In2ClF (space group Pmc21) by r2SCAN+rVV10 => bulk modulus K 15 GPa
P63/mmc MnSb(10-10) on Fm-3m SrS(100) by r2SCAN+rVV10 => closest atomic contact across the interface 3.12 Å, interfacial dipole shift 1.11 eV